Calculated properties

Al1 Cd1 In1 Te4 (No. 82), same cell size and shape as ZnInAlTe4
functional: HISS+SOC
calculated lowest direct bandgap: 2.135 eV